Sc8O8STe3 (space group P4/mmm, no. 123) by PBEsol -> volume 15.4 Å³ per atom